Crystal & Space group & System & Functional & Remark & Result \\
\hline
zinc-blende InP & F-43m & Be on In's site next to a vacancy of P, charge 0, atom: P with 1 Be at 2.14 Å and 3 In at 2.57 to 2.58 Å, 2.1 Å from the defect & PBEsol ΔSCF on r²SCAN geometries & such values missed their lab check, which had only other elements; one k-point can split like atoms by about 0.3 eV & ΔBE(P 2p) vs. defect-free bulk -0.09 eV \\
zinc-blende GaP & - & Zn_Ga–H_i complex, charge 0, atom: P with 1 H at 1.41 Å and 3 Ga at 2.36 Å, 1.4 Å from the defect & HSE06 ΔSCF on r²SCAN geometries & such values missed their lab check, which had only other elements; one k-point can split like atoms by about 0.3 eV & ΔBE(P 2p) vs. defect-free bulk 0.66 eV \\
4H-SiC & - & P_C–Ti_Si complex, 4H polytype, charge +1, on the C site with 4 Si at 1.89 Å and the Si site with 4 C at 1.88 to 1.89 Å, atom: P with 3 Si at 2.16 Å and 1 Ti at 2.39 Å, part of the defect & PBEsol ΔSCF on r²SCAN geometries & such values missed their lab check, which had only other elements & P 2p XPS chemical shift vs. P on the Si site (q = +1) -3.21 eV \\
α-quartz GeO2 & #152 & P_Ge–Y_Ge complex, charge 0, atom: P with 4 O at 1.49 to 1.57 Å, part of the defect & HSE06 ΔSCF on r²SCAN geometries & such values missed their lab check, which had only other elements & P 2p XPS chemical shift vs. P on the Ge site (q = +1) -1.17 eV \\